The Al-Al pair (Al$_{\mathrm{La}}$–Al$_{\mathrm{La}}$) in hexagonal La$_{2}$O$_{3}$ (charge +1, spin 1/2, about C1 symmetry, nucleus: La with 7 O at 2.35 to 2.81 Å, 2.81 Å from the atom with the most spin, mean of 2 alike) was studied in DD-PBE0 on HSE06 geometries (remark: the isotropic part lacks core polarization), where its ¹³⁹La isotropic hyperfine coupling constant equals -10.8 MHz and its anisotropic ¹³⁹La hyperfine coupling constant b (A∥ = a + 2b) equals -1.05 MHz.